Computed values

Task: estimate the PET-MAD-S 1.6 (machine-learned potential) result for TaHfW2N4 [#25] (ordered, space group Pmm2, 67% unlike pairs).
Answer: energy relative to the Pmm2 order with 44% unlike pairs -19.23 meV/atom

Task: estimate the LDA result for W2MoCrC4 [#25] (ordered, space group Pmm2, 22% unlike pairs) (remark: doubtful: it includes the strain energy of another functional's geometry).
Answer: energy relative to the Pmm2 order with 44% unlike pairs 0.521 meV/atom